{"compound": "EuSnP", "space_group": "P4/nmm", "system": "neutral Sn vacancy, Sn-rich", "method": "r²SCAN+rVV10", "unrelaxed defect formation energy [eV]": 1.58, "net moment change [Bohr magnetons]": -0.3}
{"compound": "SnBa3P3", "space_group": "No. 14", "system": "neutral vacancy on the P sublattice, site 4e at 0.34 0.03 0.08, P-rich", "method": "r²SCAN+rVV10", "unrelaxed defect formation energy [eV]": 2.42, "net moment change [Bohr magnetons]": 1}